Simulation summary

BaTaNb₃O₆ in I4/mmm by SevenNet-l3i5 (machine-learned potential) -> vt (polycrystal) 3.220 km/s, Debye temperature ΘD from the average sound velocity 448.9 K